DFT results

Crystal & Symmetry & Theory & Shear modulus (VRH average) [GPa] & E_Hill [GPa] & Elastic constant C11 [GPa] & Elastic constant C12 [GPa] & Elastic constant C13 [GPa] & Elastic constant C33 [GPa] \\
\hline
Co6PdNi & P3m1 & SevenNet-0 (machine-learned potential) & 64.33 & 174.3 & 285.4 & 179.3 & 123.9 & 379.4 \\